Computed values

1. the reaction ZrI4* + H* → ZrI3* + HI* on Al-terminated D023-ZrAl3(110): rev-vdW-DF2 (remark: this method missed its lab check; the saddle is only one stage's, and another may be higher; DFT didn't follow the whole path) E_TS − E_IS, with the reactants adsorbed separately as the initial state 2.19 eV
2. *Al(N(CH3)2)2 + *RuCl2(CO)3 → *Al(N(CH3)2)2Cl + *RuCl(CO)3 step over the Al–Ru-terminated RuAl (110) facet: optB88-vdW//rev-vdW-DF2 (remark: the same calculation in rev-vdW-DF2 missed its lab check; the barrier may be too low, as DFT didn't follow the whole path) E_TS − E_IS, with the reactants adsorbed separately as the initial state 0.39 eV
3. Al(C2H5)2_ads + CuI_ads → Al(C2H5)2I_ads + Cu_ads on mixed Al/Cu-terminated θ-CuAl2(101): optB88-vdW//rev-vdW-DF2 (remark: the same calculation in rev-vdW-DF2 missed its lab check) E_TS − E_IS, with the reactants adsorbed separately as the initial state 0.06 eV
4. IrCl3* + Zn* → IrCl2* + ZnCl* on Ir(111) (15.5 Zn/nm² precoverage), A = 1.03 nm²: r²SCAN+rVV10//rev-vdW-DF2 (remark: the same calculation in rev-vdW-DF2 missed its lab check on clean surfaces' barriers; it may split as it lands; the path may rise further; the barrier may be too low, as DFT didn't follow the whole path; only an estimate, as no saddle converged; the top lies below the separated reactants or products) E_TS − E_IS, with the reactants adsorbed separately as the initial state -0.79 eV
5. the reaction MoO2Br2* + SiI3* → MoO2Br* + SiBrI3* on Si-terminated hexagonal MoSi2(10-11): optB88-vdW//rev-vdW-DF2 (remark: the same calculation in rev-vdW-DF2 missed its lab check; the surface itself rearranges; an adsorbate has partly split; close to its periodic image, so may depend on the cell's size; further bonds break past the saddle) E_TS − E_IS, with the reactants adsorbed separately as the initial state 1.08 eV
6. reaction SiI* + H* → HI* + Si* on Si/Ti-terminated Ti5Si3(0001): optB88-vdW//rev-vdW-DF2 (remark: the same calculation in rev-vdW-DF2 missed its lab check; the program warned about an electronic state; a much lower path may exist; the path's real top is probably higher; only an estimate, as no saddle converged) E_TS − E_IS, with the reactants adsorbed separately as the initial state 2.62 eV
7. elementary step WOCl4(ads) + Si(ads) → WOCl3(ads) + SiCl(ads) on Si-terminated tetragonal WSi2(112) at a precoverage of 14.5 Si nm⁻², A = 1.24 nm²: optB88-vdW//rev-vdW-DF2 (remark: the same calculation in rev-vdW-DF2 missed its lab check on clean surfaces' barriers; the surface itself rearranges; the layer rearranges into a lower form than its reference; the search may have missed a lower arrangement of the layer; only an estimate, as no saddle converged) E_TS − E_IS, with the reactants adsorbed separately as the initial state 0.57 eV, E_a,rev (from separately adsorbed products) 1.61 eV
8. reaction MoCp(CO)2(NO)* + H* → Mo(CO)2(NO)* + CpH* on Mo(321) precovered with 10.8 H per nm², A = 1.67 nm²: rev-vdW-DF2 (remark: this method missed its lab check on clean surfaces' barriers; an adsorbed state may be short-lived; the layer rearranges into a higher form than its reference, and a lower one may exist; only an estimate, as no saddle converged; further bonds break past the saddle) E_TS − E_IS, with the reactants adsorbed separately as the initial state 2.75 eV
9. reaction Hf(N(CH3)2)3(Cp)* + H* → Hf(N(CH3)2)3* + CpH* on Si-terminated HfSi(210) (axes b < c < a): r²SCAN+rVV10//rev-vdW-DF2 (remark: the same calculation in rev-vdW-DF2 missed its lab check; the path may rise further; only an estimate, as no saddle converged) E_TS − E_IS, with the reactants adsorbed separately as the initial state 0.56 eV
10. reaction Ru(C6H6)(chd)* + O* → Ru(chd)* + cyclo[CH(O)CHCHCHCHCH]* on Ru(0001) precovered with 7.5 O per nm², 1.59 nm² cell, chd: 1,3-cyclohexadiene: RPBE//rev-vdW-DF2 (remark: the path may rise further; only an estimate, as no saddle converged) E_TS − E_IS, with the reactants adsorbed separately as the initial state 1.13 eV
11. Ni(TMEDA)Cl2* + Si* → Ni(TMEDA)Cl* + SiCl* on Ni(111), tmeda: tetramethylethylenediamine: RPBE//rev-vdW-DF2 (remark: the path may rise further; only an estimate, as no saddle converged) E_TS − E_IS, with the reactants adsorbed separately as the initial state 0.05 eV
12. reaction Hf(MeCp)(NH2)* + H* → Hf(NH2)* + MeCpH* on Hf/N-terminated HfN(100), MeCpH: 1-methylcyclopentadiene: RPBE//rev-vdW-DF2 (remark: only an estimate, as no saddle converged) E_TS − E_IS, with the reactants adsorbed separately as the initial state 3.22 eV
13. c-[CCH2CH2CHCCH2CHCH]* + O* → c-[CCH2CHCHCCH2CHCH]* + OH* on Rh(100): optB88-vdW//rev-vdW-DF2 (remark: the same calculation in rev-vdW-DF2 missed its lab check) E_TS − E_IS, with the reactants adsorbed separately as the initial state 1.15 eV
14. surface step CCHCHCHCCHCHC* + O* → CCHCHCCCHCHC* + OH* on the (111) face of platinum: optB88-vdW//rev-vdW-DF2 (remark: the same calculation in rev-vdW-DF2 missed its lab check) E_TS − E_IS, with the reactants adsorbed separately as the initial state 0.97 eV
15. the reaction MoI2* + H* → MoI* + HI* on Si-terminated Mo5Si3(110): RPBE//rev-vdW-DF2 (remark: the path's real top is probably higher; only an estimate, as no saddle converged; the top lies below the separated reactants or products) E_TS − E_IS, with the reactants adsorbed separately as the initial state 2.41 eV
16. reaction CoCl2* + Si* → CoCl* + SiCl* on Co/Si-terminated CoSi(100) precovered with 13.7 Si per nm², A = 1.17 nm²: r²SCAN+rVV10//rev-vdW-DF2 (remark: the same calculation in rev-vdW-DF2 missed its lab check on clean surfaces' barriers; it may split as it lands; the surface itself rearranges; the barrier may be too high, as the path starts above the reactants' lowest state; a lower path, on which other bonds change too, may exist; the path may rise further; the barrier may be too low, as DFT didn't follow the whole path; only an estimate, as no saddle converged; the slab's lower magnetic state isn't used) E_TS − E_IS, with the reactants adsorbed separately as the initial state 1.46 eV
17. conversion of Ta(NH)Br3* + H* to Ta(NH)Br2* + HBr* on the N termination of ε-TaN(10-11): r²SCAN+rVV10//rev-vdW-DF2 (remark: the same calculation in rev-vdW-DF2 missed its lab check; the path's real top is probably higher; only an estimate, as no saddle converged) E_TS − E_IS, with the reactants adsorbed separately as the initial state 1.87 eV
18. Langmuir–Hinshelwood step Ta(CH3)3Cl2* + Si* → Ta(CH3)3Cl* + SiCl* on Si-precovered (11.8 Si per nm²), Si-terminated TaSi2(10-12), A = 1.53 nm²: optB88-vdW//rev-vdW-DF2 (remark: the same calculation in rev-vdW-DF2 missed its lab check on clean surfaces' barriers; the surface itself rearranges; the saddle has no imaginary mode on a rigid slab; the barrier may be too low, as DFT didn't follow the whole path; DFT didn't follow the whole path) E_TS − E_IS, with the reactants adsorbed separately as the initial state 1.34 eV
19. the reaction TiCl4* + H* → TiCl3* + HCl* on Al-terminated Al3Ti(110) precovered with 17.1 H per nm², 1.4 nm² cell: optB88-vdW//rev-vdW-DF2 (remark: the same calculation in rev-vdW-DF2 missed its lab check on clean surfaces' barriers; an adsorbed state may be short-lived; the barrier may be far too high, as the path may not begin at the reactant's lowest pose; the surface itself rearranges; the layer rearranges into a higher form than its reference, and a lower one may exist; the search may have missed a lower arrangement of the layer) E_TS − E_IS, with the reactants adsorbed separately as the initial state 2.43 eV
20. Langmuir–Hinshelwood step TaBr4(ad) + Al(CH3CH(CH2)CH3)3Br(ad) → Ta(CH3CH(CH2)CH3)Br4(ad) + Al(CH3CH(CH2)CH3)2Br(ad) on Al-terminated Al3Ta(110): optB88-vdW//rev-vdW-DF2 (remark: the same calculation in rev-vdW-DF2 missed its lab check; a much lower path may exist) E_TS − E_IS, with the reactants adsorbed separately as the initial state 1.72 eV
21. the reaction Sc(Me-amd)Cp2* + H* → ScCp2* + HMe-amd* on Al/Sc-terminated Al3Sc(111) precovered with 6.9 H per nm², 2.03 nm² cell, HMe-amd: N,N'-dimethylacetamidine, Me-amd: N,N'-dimethylacetamidinate: optB88-vdW//rev-vdW-DF2 (remark: the same calculation in rev-vdW-DF2 missed its lab check on clean surfaces' barriers; the layer rearranges into a higher form than its reference, and a lower one may exist; the search may have missed a lower arrangement of the layer; only an estimate, as no saddle converged) E_TS − E_IS, with the reactants adsorbed separately as the initial state 2.37 eV
22. reaction TiCpCl3* + H* → TiCpCl2* + HCl* on Si-terminated TiSi(210) (axes b < c < a): r²SCAN+rVV10//rev-vdW-DF2 (remark: the same calculation in rev-vdW-DF2 missed its lab check; only an estimate, as no saddle converged) E_TS − E_IS, with the reactants adsorbed separately as the initial state 1.66 eV
23. reaction Ni(tmeda)Cl2* + Al* → Ni(tmeda)Cl* + AlCl* on Al/Ni-terminated NiAl(110) precovered with 12.2 Al per nm², 1.64 nm² cell, tmeda: tetramethylethylenediamine: r²SCAN+rVV10//rev-vdW-DF2 (remark: the same calculation in rev-vdW-DF2 missed its lab check on clean surfaces' barriers; an adsorbed state may be short-lived; it may split as it lands; the surface itself rearranges) E_TS − E_IS, with the reactants adsorbed separately as the initial state 0.52 eV
24. reaction IrCl(CO)3* + Si* → Ir(CO)3* + SiCl* on Si-terminated IrSi(011) (axes b < a < c) precovered with 7.6 Si per nm², A = 1.57 nm²: r²SCAN+rVV10//rev-vdW-DF2 (remark: the same calculation in rev-vdW-DF2 missed its lab check on clean surfaces' barriers; an adsorbed state may be short-lived; it may split as it lands; the path may rise further; only an estimate, as no saddle converged) E_TS − E_IS, with the reactants adsorbed separately as the initial state 1.01 eV